First-principles data

r2SCAN+rVV10 gives Cd2NF in I4_1/amd a volumetric mass density of 7.51 g/cc, an energy above the convex hull of competing phases of 237 meV atom⁻¹, an E_coh of 2.81 eV atom⁻¹ and a total DOS at the Fermi energy of 0.05 per eV per atom.
r2SCAN+rVV10 predicts that CsSnVO4 in P6_3mc has a volumetric mass density of 3.94 g/cc and an E_coh of 5.17 eV atom⁻¹.
r2SCAN gives CsZnSb2 in P2_1/c a volumetric mass density of 4.78 g/cc and an E_coh of 2.16 eV atom⁻¹.
PBE predicts that TiTaOs2 in Fm-3m has a volumetric mass density of 16.29 g/cc, an energy above the convex hull of competing phases of 2 meV atom⁻¹, an E_coh of 8.04 eV atom⁻¹ and a total DOS at the Fermi energy of 0.81 per eV per atom.
r2SCAN+rVV10 gives Ba2Ca2CTe2 in I4/mmm a volumetric mass density of 4.62 g/cc, an energy above the convex hull of competing phases of 135 meV atom⁻¹, an E_coh of 4.22 eV atom⁻¹ and a total DOS at the Fermi energy of 0.17 per eV per atom.
rev-vdW-DF2 predicts that GeCl2 in P4_12_12 has a volumetric mass density of 2.79 g/cc and an energy above the convex hull of competing phases of 36 meV atom⁻¹.
r2SCAN gives GaGeP in P3m1 a volumetric mass density of 4.54 g/cc, an energy above the convex hull of competing phases of 26 meV atom⁻¹ and an E_coh of 3.69 eV atom⁻¹.
Experiment gives Nb2O5 (C2/c) a density of 5.29 g/cm³ (B, X-ray). Experiment gives Nb2O5 (phase not stated) a cohesive energy of 6.79 eV per atom. r2SCAN gives B-Nb2O5 in C2/c a volumetric mass density of 5.22 g/cc, an energy above the convex hull of competing phases of -75 meV atom⁻¹ and an E_coh of 6.76 eV atom⁻¹.
r2SCAN+rVV10 predicts that ordered Na0.5Li0.5N3 in C2/m has a volumetric mass density of 1.99 g/cc, an energy above the convex hull of competing phases of 36 meV atom⁻¹ and an E_coh of 4.12 eV atom⁻¹.
r2SCAN gives ThIrGe in P-62m a volumetric mass density of 13.34 g/cc, an energy above the convex hull of competing phases of 3 meV atom⁻¹, an E_coh of 6.62 eV atom⁻¹ and a total DOS at the Fermi energy of 0.19 per eV per atom.
r2SCAN predicts that RbBS6 in P-4 has a volumetric mass density of 2.12 g/cc, an energy above the convex hull of competing phases of 116 meV atom⁻¹ and an E_coh of 3.50 eV atom⁻¹.
r2SCAN predicts that LiBaLuF6 in P312 has a volumetric mass density of 4.89 g/cc, an energy above the convex hull of competing phases of 97 meV atom⁻¹ and an E_coh of 5.45 eV atom⁻¹.
r2SCAN gives LiMg2Zr in P4/mmm a volumetric mass density of 2.83 g/cc and a total DOS at the Fermi energy of 0.521 per eV per atom.
r2SCAN+rVV10 predicts that NaScF3 in Cmcm has a volumetric mass density of 3.25 g/cc and an E_coh of 4.98 eV atom⁻¹.
r2SCAN+D4 predicts that N4O9 in Amm2 has a volumetric mass density of 1.66 g/cc and an energy above the convex hull of competing phases of 69 meV atom⁻¹.
r2SCAN+rVV10 gives Cs2CdH4 in I-4m2 a volumetric mass density of 3.71 g/cc and an E_coh of 1.91 eV atom⁻¹.